carborundum (SiC) (P6_3mc, #186), substitutional Nb on the Si site at the Si-core 90° Shockley partial in the basal plane, 4H polytype, Burgers vector 1/3⟨1-100⟩, line along ⟨11-20⟩, glide plane (0001), core structure: glide set, with the double-period reconstruction, one defect per 12.3 Å of line / r2SCAN / Nb nearest-neighbour distance at the dislocation core (q = +1): 2.05 Å / Loewdin partial charge of the niobium atom at the dislocation core, for overall defect charge +1: 1.23 e / distance of the lowest-energy site from the dislocation core centre, charge state +1: 2.0 Å / excess Voronoi cell volume in the defect-free core at its preferred segregation site (charge state +1): 8.1 %